Simulation summary

Within PET-OMat-S (machine-learned potential), TiVN [P4/nmm] is found to have a formation energy per atom of -1.21 eV per atom.
Within WC, Ag2CuNbTe4 [P-42m] (remark: doubtful: it includes the strain energy of another functional's geometry) is found to have a formation energy per atom of -0.22 eV per atom.
ordered InSe0.75S0.25 [Cm] was studied in PET-OMAD-S+D3(BJ) (machine-learned potential), where its formation energy per atom equals -0.47 eV per atom.
Within r2SCAN, LiLaOS [P4/nmm] is found to have a formation energy per atom of -2.78 eV per atom.
Within TM, Ca2AsP7 [P1] is found to have a formation energy per atom of -0.47 eV per atom.
Ti3TaC2As2 [P3m1] was studied in r2SCAN, where its formation energy per atom equals -0.99 eV per atom.
ordered Sc0.8In0.2N [Immm] was studied in HSE06, where its formation energy per atom equals -1.60 eV per atom.
Within r2SCAN+D3(BJ)-ATM, FrLaO2 [P6_3/mmc] is found to have a formation energy per atom of -2.78 eV per atom.
Within PET-OMAD-S (machine-learned potential), Ir4Tl4AlB [C2/m] is found to have a formation energy per atom of 0.03 eV per atom.
MgCdZn3Te5 [R3m] was studied in r2SCAN+rVV10, where its formation energy per atom equals -0.60 eV per atom.
Zr2CoAl8 [P4/mmm] was studied in LDA, where its formation energy per atom equals -0.53 eV per atom.
Within PET-MAD-S 1.6 (machine-learned potential), ordered K0.5Na0.5ICl2 [P-1] is found to have a formation energy per atom of -1.25 eV per atom.